Simulation summary

r2SCAN+rVV10 gives a short-circuited SrRuO<sub>3</sub>/BaTiO<sub>3</sub>/SrRuO<sub>3</sub> (001) capacitor with a tetragonal P4mm film and SrO-terminated electrodes (17 cation planes thick, ending in TiO2, at -2% biaxial strain, cubic perovskite SrRuO3 strained to fit the film, abrupt single-domain model, at the interface that the polarization points away from) (remark: not checked against measurements) a number of contacts per unit area between film Ti and electrode O atoms of 6.6 per nm², a minimum distance between Ti in the film and O in the electrode of 2.07 Å, an average contact length d<sub>avg</sub> from titanium in the film to oxygen in the electrode of 2.07 Å, a number of contacts per unit area between film O and electrode Sr atoms of 26.5 per nm², a minimum distance between O in the film and Sr in the electrode of 2.65 Å and an average contact length d<sub>avg</sub> from oxygen in the film to strontium in the electrode of 2.65 Å. r2SCAN+rVV10 gives a short-circuited SrRuO<sub>3</sub>/PbTiO<sub>3</sub>/SrRuO<sub>3</sub> (001) capacitor with a tetragonal P4mm film and SrO-terminated electrodes (17 cation planes thick, ending in TiO2, at -2% biaxial strain, cubic perovskite SrRuO3 strained to fit the film, abrupt single-domain model, at the interface that the polarization points toward) (remark: not checked against measurements) a number of contacts per unit area between film Ti and electrode O atoms of 6.9 per nm², a minimum distance between Ti in the film and O in the electrode of 1.81 Å, an average contact length d<sub>avg</sub> from titanium in the film to oxygen in the electrode of 1.81 Å, a number of contacts per unit area between film O and electrode Sr atoms of 27.7 per nm², a minimum distance between O in the film and Sr in the electrode of 3.01 Å and an average contact length d<sub>avg</sub> from oxygen in the film to strontium in the electrode of 3.01 Å.